{"formula": "tetragonal Fe7Al", "sg": "I4/mmm", "case": "+2.4% biaxial strain in the (001) plane", "xc": "LDA", "density of states within about 0.2 eV of the Fermi level [states/eV per atom]": 1.032, "spin polarisation near the Fermi level [%]": 33.28, "largest spin moment on one atom [μB]": 2.202, "magnetocrystalline anisotropy (positive for an easy axis) [meV/atom]": -0.056, "magnetocrystalline anisotropy per volume (positive for an easy axis) [MJ/m³]": -0.839, "orbital moment of the most magnetic element [μB]": 0.039}
{"formula": "ZrNiSi2", "sg": "Pmn21", "xc": "r²SCAN", "density of states within about 0.2 eV of the Fermi level [states/eV per atom]": 0.275}